Calculated properties

An O atom (bonded to 2 In and 1 Ga; 3.19 Å from the defect) at an O vacancy (charge 0; the missing O was bonded to 3 In and 1 Ga; nearest metals In at 1.6 Å, In at 2.2 Å, In at 2.5 Å, Ga at 2.6 Å and Zn at 3.4 Å) in InGaZnO4 (amorphous, low density, 4.75 g/cm³) was studied in r2SCAN (remark: not checked against measurements; a learned potential made the glass; with the core hole its sign may differ), where its initial-state O 1s binding-energy shift (relative to its element's mean in the defect-free film) equals -0.58 eV and its initial-state O 1s binding-energy shift (relative to the same atom without the defect) equals -0.22 eV.